Q: What does transition-state theory on optB88-vdW//r²SCAN+rVV10 give for the reaction Ru(EtCp)2 → C14H17Ru* + H* (by C-H scission; Ru(EtCp)2 = bis(ethylcyclopentadienyl)ruthenium) at a full inhibitor layer of aniline (bound by aniline → C6H6N* + ½ H2; 1.9 per nm²), less one molecule per cell, on clean ruthenium (0001) surface (1.57 nm² supercell, gas pressure 10 Pa) (remark: not checked against measurements; assumes that the H is carried off; with estimated vibrations)?
A: The log10(net TOF / s⁻¹) at 150 °C, without competing reactions is 4.2, the log10(net TOF / s⁻¹) at 250 °C, without competing reactions is 4.1 and the log10(net TOF / s⁻¹) at 350 °C, without competing reactions is 4.1.

Task: estimate the transition-state theory on r²SCAN+rVV10 result for the reaction O-H* + hexyne → O-(hexyne·H)* (hexyne = 3-hexyne) on methylated amorphous SiO2 (a model of SiOCH), with 2.8 Si-CH3 and 1.4 OH per nm² (1.45 nm² cell, gas at 10 Pa) (remark: this method missed its lab check on sticking probabilities; one patch of a glass that a learned potential made; the slab may have a lower form).
Answer: log10(net TOF / s⁻¹) at 150 °C, without competing reactions -15.4, log10(net TOF / s⁻¹) at 250 °C, without competing reactions -12.6, log10(net TOF / s⁻¹) at 350 °C, without competing reactions -10.7 and log10(net TOF / s⁻¹) at 450 °C, without competing reactions -9.3